DFT results

Crystal; Symmetry; Case; Method; Remark; Result
ZnScGaO4; R3m, No. 160; T/K = 600; DFT (r2SCAN); -; "third-order force as a percentage of the second-order force for classical thermal displacements 23; four-phonon percentage of the total scattering rate of heat-carrying phonons 14; wave-like tunneling share of κL in percent 8"
CuCdF4; I4/mcm, No. 140; -; DFT (r2SCAN); -; isochoric specific heat capacity (298 K) 0.514 J g⁻¹ K⁻¹
Mg14ZnNiO16; Pmmm; -; r2SCAN+U; -; "RMS atomic displacement (Ni, a axis, 298 K) 0.058 Å; √⟨u_b²⟩ of Ni at 298 K 0.059 Å; rms thermal displacement of Ni atoms parallel to c at 298 K 0.057 Å; RMS atomic displacement (O, a axis, 298 K) 0.063 Å; √⟨u_b²⟩ of O at 298 K 0.063 Å; rms thermal displacement of O atoms parallel to c at 298 K 0.063 Å"
Mn2VSe6; C2/m, No. 12; T/K = 300; r2SCAN+rVV10; -; "third-order force as a percentage of the second-order force for classical thermal displacements 20; four-phonon percentage of the total scattering rate of heat-carrying phonons 10; wave-like tunneling share of κL in percent 3"
B20 RuGe; P213; electrons; HSE06 + SOC; -; "peak thermoelectric power factor per relaxation time at 300 K 41 ×10¹⁰ W/(m K² s); peak thermoelectric power factor per relaxation time at 600 K 65 ×10¹⁰ W/(m K² s); peak thermoelectric power factor per relaxation time at 900 K 74 ×10¹⁰ W/(m K² s)"
Cs2Y2PaSe6; C2/m, No. 12; T/K = 600; r2SCAN+rVV10; -; "frequency below which phonons contribute 50% of κL in 100 nm grains 39 cm^-1; frequency below which phonons contribute 90% of κL in 100 nm grains 158 cm^-1"
La3BiO7; Cmcm; electrons; r2SCAN + SOC; -; "Seebeck coefficient S at T = 300 K and doping concentration 1e+18 cm⁻³ -457 μV/K; Seebeck coefficient S at T = 300 K and doping concentration 1e+19 cm⁻³ -263 μV/K; Seebeck coefficient S at T = 300 K and doping concentration 1e+20 cm⁻³ -100 μV/K; Seebeck coefficient S at T = 300 K and doping concentration 1e+21 cm⁻³ -27 μV/K"
RbSeH; P21/m, No. 11; -; r2SCAN+rVV10; without LO-TO splitting; ω_max(Γ) 2353 cm^-1